Crystal	Space group	System	Method	Remark	E_form [eV]
AgBi3O4Br2	Amm2	neutral vacancy on the bromine sublattice (VBr) (20-fold site), 30 atoms per supercell, pure elements as reference	LDA	-	3.26
ordered In0.375Ga0.125Al0.5N	Pm	neutral indium interstitial (In_i), 32 atoms per supercell, pure elements as reference	LDA	doubtful: it includes the strain energy of another functional's geometry	7.28
Hf2Zr5NbN8	P2/m	neutral Nb-on-Zr antisite (site 2 of 2), 32-atom cell, from the pure elements	HSE06	doubtful: it includes the strain energy of another functional's geometry	1.68
TiIrCoGe	I-4m2	neutral Ti-on-Ge antisite, 32-atom cell, from the pure elements	PBEsol	-	0.02
Ta-Pd compound Ta3Pd	Pm-3n	neutral vacancy on the tantalum sublattice (VTa), Pd-rich limit, 32-atom supercell	r²SCAN	-	2.32
Mg6VZnO8 (magnesium vanadium zinc oxide)	P4/mmm	neutral vacancy on the oxygen sublattice (v_O) (next to 5 Mg and 1 V), 32 atoms per supercell, pure elements as reference	r²SCAN+D3(BJ)-ATM	-	6.99
Cd2Zn4S3Se3	P3m1	neutral sulfur interstitial (S_i), 48 atoms per supercell, pure elements as reference	HSE06	-	1.63
Rh6In3B2Sn2	P-62m	neutral vacancy on the tin sublattice (VSn), 26 atoms per supercell, pure elements as reference	PET-OMat-S (machine-learned potential)	-	2.87
KNa2YCl6 (potassium sodium yttrium chloride)	R3	neutral vacancy on the chlorine sublattice (VCl) (site 1 of 2), 30 atoms per supercell, pure elements as reference	SevenNet-0 (machine-learned potential)	-	3.06
In4GaAl2As7 (indium gallium aluminum arsenide)	R3m	neutral antisite aluminum on the indium sublattice (AlIn) (site 4 of 4), 42 atoms per supercell, pure elements as reference	LDA	doubtful: it includes the strain energy of another functional's geometry	-0.52
InSbSeTe2	-	neutral vacancy on the tellurium sublattice (VTe) (next to 3 In) in a sheet, 35 atoms per supercell, pure elements as reference	HSE06	doubtful: the k-mesh, or the interpolation on it, may be too coarse	1.09
In5AlAs4Sb2	P1	neutral vacancy on the arsenic sublattice (VAs) (site 1 of 4), 24 atoms per supercell, pure elements as reference	PET-MAD-S 1.6 (machine-learned potential)	-	2.44
Fr4AuCl3 (francium gold chloride)	Cmmm	neutral antisite chlorine on the gold sublattice (ClAu), 32 atoms per supercell, pure elements as reference	r²SCAN	-	-3.84
TaMoCN	P-3m1	neutral antisite tantalum on the molybdenum sublattice (TaMo), 32 atoms per supercell, pure elements as reference	r²SCAN+rVV10	-	-0.90
NbTi5Si6 (niobium titanium silicide)	Immm	neutral antisite niobium on the titanium sublattice (NbTi) (site 1 of 3), 24 atoms per supercell, pure elements as reference	HSE06	doubtful: it includes the strain energy of another functional's geometry	0.30
Y-Pd-In compound YPd9In2	P4/mmm	neutral antisite yttrium on the indium sublattice (YIn), 24 atoms per supercell, pure elements as reference	TM	doubtful: it includes the strain energy of another functional's geometry	-1.34
Y-Pd-Ga-Sn compound Y2Pd4GaSn3	P-4m2	neutral vacancy on the tin sublattice (VSn) (5-fold site), 30 atoms per supercell, pure elements as reference	HSE06	doubtful: it includes the strain energy of another functional's geometry	1.87
Rh2Pd7	P-31m	neutral Rh vacancy, 27-atom cell, Pd-rich	HSE06	doubtful: it includes the strain energy of another functional's geometry	1.46
HfNi6Sb	P4/mmm	neutral Ni vacancy (next to 8 Ni and 4 Sb), 32-atom cell, from the pure elements	r²SCAN	-	0.65
ordered In0.4Al0.6Sb	I-4m2	neutral vacancy on the indium sublattice (VIn), 30 atoms per supercell, pure elements as reference	HSE06	doubtful: it includes the strain energy of another functional's geometry	3.39
Ba3RuCu2O9 (barium ruthenium copper oxide)	P-3m1	neutral vacancy on the barium sublattice (VBa) (site 1 of 2), 30 atoms per supercell, pure elements as reference	r²SCAN	-	9.22
Mg-Rh-In compound Mg5Rh4In	P4/mmm	neutral magnesium interstitial (Mg_i), 40 atoms per supercell, pure elements as reference	r²SCAN	-	2.99
6H-perovskite Ba3LaRu2O9	-	neutral vacancy on the ruthenium sublattice (VRu), 30 atoms per supercell, pure elements as reference	PBEsol	-	6.24
MnTi3C2As2	P3m1	neutral arsenic interstitial (As_i), 32 atoms per supercell, pure elements as reference	r²SCAN	-	6.40
ordered Hf0.5Ti2.5N2	P-1	neutral vacancy on the titanium sublattice (VTi) (site 3 of 3), 30 atoms per supercell, pure elements as reference	r²SCAN	-	3.24
ZrRuSi (zirconium ruthenium silicide)	Cc	neutral vacancy on the silicon sublattice (VSi) (next to 6 Ru and 3 Zr), 36 atoms per supercell, pure elements as reference	HSE06	doubtful: it includes the strain energy of another functional's geometry	3.57
Ge3Si2C	I-4m2	neutral vacancy on the germanium sublattice (VGe) (next to 4 Si), 54 atoms per supercell, pure elements as reference	optB86b-vdW	doubtful: it includes the strain energy of another functional's geometry	1.05
CsCaMnCl6 (cesium calcium manganese chloride)	C2	neutral cesium interstitial (Cs_i), 27 atoms per supercell, pure elements as reference	HSE06	doubtful: it includes the strain energy of another functional's geometry	-3.48
PbSn3S4	Pm	neutral Pb interstitial, 32-atom cell, from the pure elements	PET-OMAD-S (machine-learned potential)	doubtful: it includes the strain energy of another functional's geometry	2.05
Y4ZnSe3 (yttrium zinc selenide)	Pm-3m	neutral selenium interstitial (Se_i), 32 atoms per supercell, pure elements as reference	vdW-DF3-opt2	doubtful: it includes the strain energy of another functional's geometry	0.04
Mg-Y-Pd-Sn compound Mg2YPd4Sn	R-3m	neutral vacancy on the yttrium sublattice (VY), 32 atoms per supercell, pure elements as reference	r²SCAN	-	3.10
Ti-Al-Sn compound Ti2AlSn	P4/mmm	neutral aluminum interstitial (Al_i), 32 atoms per supercell, pure elements as reference	PET-OMat-S (machine-learned potential)	-	3.07